Simulation summary

[r²SCAN] amorphous InGaZnO4 (cooled at 270 K/ps), O atom (bonded to 4 Zn; 2.61 Å from the defect) at an O vacancy holding one H (charge -1; as H on metal; the missing O was bonded to 2 In and 1 Ga; nearest metals Zn at 1.7 Å, In at 2.0 Å, In at 2.5 Å, Zn at 3.0 Å and Ga at 3.5 Å) (remark: such values missed their lab check; a learned potential made the glass; it may ionize in a larger cell; metals trap two of the electrons, and in HSE06 such forms are almost never as stable as charge +1): ¹⁷O C_Q = -2.78 MHz, quadrupole asymmetry parameter η = 0.46